Mg4Mn5Te3O18 (P-1)
functional: hybrid DFT (HSE06)
heat of formation: -1.89 eV/atom

Sr₁₉Ga₉N₉ (C2/m)
functional: hybrid DFT (HSE06)
theoretical energy band gap: 0.00 eV

TlI (thallous iodide) (Cmcm)
functional: G0W0@r²SCAN
theoretical E_g (G0W0): 3.25 eV
lab value: band gap 2.8 eV

CeTeO₅ (C2/c)
functional: hybrid DFT (HSE06)
theoretical min. direct gap: 3.11 eV

MgZrO₃ (magnesium zirconium trioxide) (R3c)
functional: DFT (r2SCAN)
heat of formation: -3.40 eV/atom

OsPtSb6 (C2/m)
functional: r²SCAN+rVV10
calculated density: 9.09 g/cm3
energy relative to the most stable decomposition products: -36 meV atom⁻¹
cohesive energy (E_coh): 4.20 eV/atom

BaCdPF (P4/nmm)
functional: r²SCAN+rVV10
heat of formation: -2.07 eV/atom

Zn₂FeGaTi₂(PO₄)₆ (R3)
functional: r²SCAN+U
remark: the magnetic order is undecided
magnetization M: 0.14 Bohr magnetons per atom

MoTeSe (P3̄m1)
functional: the study of doping limits (r²SCAN+rVV10, against HSE06's band edges)
n-type doping limit below the conduction band minimum: -0.90 eV
p-type doping limit above the VBM: -1.14 eV

Nb₂C (niobium subcarbide) (P3̄m1), (011̄3) surface plane
functional: r²SCAN+rVV10
electron work function: 3.94 eV

MgHf₄N₅ (I4/m)
functional: r²SCAN+rVV10
theoretical energy band gap: 0.00 eV

aluminate sodalite Sr₄Al₆O₁₂Se, (110) surface plane
functional: DFT (r2SCAN)
ionisation energy: 4.39 eV

YInTe2 (R-3m), start: HSE06
functional: G0W0@HSE06
min. E_g^dir (G0W0, HSE06 start): 1.65 eV
smallest vertical gap relative to the band gap E_g, both from HSE06-based G₀W₀: 1.01 eV

BaAu₄Bi₁₂ (Im3̄)
functional: r²SCAN+rVV10
V/N: 30.9 Å³/atom

SmPd₂Ga (Pnma), (101) surface plane
functional: DFT (r2SCAN)
remark: on (101), next to Pd and Sm
r2SCAN energy of H₂S fragments coadsorbed on neighboring sites: -2.05 eV

CaTi₃N₄ (I4/mmm)
functional: DFT (r2SCAN)
V/N: 10.4 Å³/atom

Na2PdF4 (P21/c)
functional: r²SCAN+rVV10
bulk modulus B: 48 GPa

Mg2In2Se4S (P-3m1)
functional: hybrid DFT (HSE06)
theoretical min. direct gap: 1.73 eV
theoretical band gap including spin-orbit coupling: 1.60 eV
calculated density: 4.40 g/cm3
energy relative to the most stable decomposition products: 38 meV atom⁻¹

EuHfN₂ (R3̄m), neutral nitrogen vacancy
functional: DFT (r2SCAN)
vacancy-induced change in total magnetic moment: 0.10 μB

BaCaTi₂O₆ (Amm2), (011) surface plane
functional: r²SCAN+rVV10
remark: may be polar
surface formation energy: 1.62 J m-2

Ga₂GeO₅ (Cmcm)
functional: DFT (r2SCAN)
V/N: 10.7 Å³/atom

W5N6 (P63/mcm), interstitial Al
functional: DFT (r2SCAN)
interstitial aluminum binding energy: -1.54 eV
intercalation voltage for one added Al atom: -0.51 V
change in cell volume induced by one extra aluminum atom: 3.4 Å3
change in total magnetization of the cell upon insertion of one Al atom: 0.00 μB

L12 Cu₃Al
functional: revTPSS
V/N: 11.9 Å³/atom

Y3Ge7 (Cmmm), (131) surface
functional: DFT (r2SCAN)
electron work function: 3.87 eV